YInSe₃(010) surface (Cmc2₁, No. 36) by r2SCAN+rVV10 → ionization energy 6.51 eV
delafossite CuInO2 (R-3m), (01-12) surface by r2SCAN+rVV10 → ionization energy 4.93 eV